DFT results

| Compound | Space group | Case | Functional | Remark | Result |
|---|---|---|---|---|---|
| wurtzite aluminum nitride | P63mc, #186 | nearest-neighbor Ti_Al–Si_Al pair, charge +1, spin 1/2, about C1 symmetry, nucleus: Al with 4 N at 1.88 to 1.89 Å, 3.14 Å from the atom with the most spin | DD-PBE0 on HSE06 geometries | - | quadrupole coupling constant CQ(²⁷Al) -1.79 MHz; N↑ − N↓ in the atom's Voronoi cell 0.003 electrons |
| theta-alumina | - | nearest-neighbor V_O–V_O pair, charge +1, spin 1/2, on the O site with 3 Al at a mean 1.83 Å and the O site with 3 Al at a mean 1.79 Å, about C1 symmetry, nucleus: Al with 5 O at 1.83 to 1.96 Å, 3.23 Å from the atom with the most spin | HSE06 hybrid DFT | this charge is never the stable one | quadrupole coupling constant CQ(²⁷Al) 7.47 MHz; η 0.47; N↑ − N↓ in the atom's Voronoi cell 0.054 electrons; l = 0 projected spin population in the atom's PAW sphere 0.004 electrons; p-projected spin magnetization within the atom's PAW sphere 0.007 electrons; d-orbital spin population in the atom's PAW sphere 0.003 electrons |